Crystal  Symmetry  Case  Functional  Remark  Result
Ca8PtIn2  C2/m  (001) surface, 6.7 Å film  SevenNet-0 (machine-learned potential)  -  E_surf 0.36 J/m2
InAuYb(10-10)  P-62m, #189  20.2 Å slab  HSE06  -  calculated band gap Eg 0.00 eV
PdCuSn4  Fmmm  neutral Sn-on-Pd antisite, 24-atom cell  r²SCAN  doubtful  average DOS within approximately ±0.4 eV of the Fermi level 0.394 states/eV per atom
Ge8SSe6Te  P1, #1  Bi at the Ge position (Bi_Ge) (site 4 of 8), 1 out of 24  HSE06  -  calculated widest gap in the density of states around EF 0.615 eV; calculated gap between the highest occupied and lowest unoccupied levels 0.000 eV
InAg3Ca  I4mm, #107  -  PET-OMAD-S (machine-learned potential)  -  average volume per atom 21.9 Å³ per atom
Fe2P-type Pt2Ge  P-62m  -  HISS+SOC  -  calculated band gap Eg 0.00 eV
TaW3S2Se6  P-6m2  neutral S-on-Se antisite (site 2 of 3), 48-atom cell, from the pure elements  rev-vdW-DF2  doubtful: it includes the strain energy of another functional's geometry  ΔEf -0.71 eV
CuBa2O3  Immm, #71  As at the O position (As_O) (next to 2 Cu), 1 out of 15  PBEsol  -  substitution energy E_sub 5.00 eV
TiZrBa2O6  Fm-3m, #225  neutral Ti self-interstitial (Ti_i), periodic cell with 30 atoms  PBEsol  doubtful: the moment doesn't fit the electron count, so bands are partly filled on this k-mesh  total magnetic moment per cell 0.526 Bohr magnetons; maximum site-projected spin moment 0.136 Bohr magnetons
ZnRuBaP  -  (100) surface slab, around 8 Å in thickness, indices relative to the ordered structure's axes, outermost Ru exchanged for Os  LDA  -  work function φ 3.15 eV
PdRh5(101)  P4/mmm, #123  10.4 Å slab  r2SCAN+SOC  -  average DOS within approximately ±0.2 eV of the Fermi level 1.500 states/eV per atom
Ta5Ti5Si6  Amm2, #38  neutral antisite Ti on the Ta sublattice (Ti_Ta) (next to 5 Si, 4 Ta and 6 Ti), relative to the pure elements, supercell of 32 atoms  PET-MAD-S 1.6 (machine-learned potential)  -  ΔEf -0.29 eV
Ir3Mo(10-10)  P63/mmc, #194  14.2 Å slab  HSE06  -  calculated band gap Eg 0.00 eV
CuAuSi(110)  F-43m, #216  6.1 Å slab  r²SCAN  -  average distance from each atom to its closest neighbor 2.431 Å; film thickness (nucleus to nucleus) 4.223 Å; closest atom–atom distance 2.380 Å
Hf2N (dihafnium nitride)  Pnnm, #58  (001) surface, 9.6 Å slab  r2SCAN+D3(BJ)-ATM  -  E_surf 2.75 J/m2
WTiN  I41md, #109  S at the N position (S_N), 1 out of 10  optB88-vdW  -  average DOS within approximately ±0.4 eV of the Fermi level 0.551 states/eV per atom